Formula & Symmetry & Method & Remark & a-axis Seebeck coefficient αa (undoped, T = 300 K) [uV/K] & a-axis Seebeck coefficient αa (undoped, T = 600 K) [uV/K] & a-axis Seebeck coefficient αa (undoped, T = 900 K) [uV/K] & Thermopower S (undoped, c direction, 300 K) [uV/K] & Thermopower S (undoped, c direction, 600 K) [uV/K] & Thermopower S (undoped, c direction, 900 K) [uV/K] \\
\hline
hexagonal B₂Ir₃Lu & P6/mmm, #191 & r²SCAN+SOC & The undoped crystal's own electrons and holes change the coefficient by 10 μV/K or more up to 10²¹ per cm³ at 300 K, up to 10²¹ at 600 K and up to 10²¹ at 900 K, and the second set's often at heavier doping and lower temperature too. Those values, of which some even have their sign reversed, hang on the overlap, and on giving electrons and holes the same relaxation time. r2SCAN can close a real gap & -5 & -12 & -20 & -14 & -27 & -34 \\